| Compound | Space group | Theory | Result |
|---|---|---|---|
| Cd$_3$Se$_2$Te$_3$Zn$_2$ | Imm2, orthorhombic | r2SCAN | lattice constant a 4.370 Å; lattice constant b 4.390 Å; lattice constant c 31.09 Å; density 5.617 g/cm³; mean distance to the nearest neighbour 2.662 Å |
| AsRbSn | R3m, rhombohedral | PBEsol+D3(BJ) | hole mass (harmonic mean over directions) 0.211 m_e |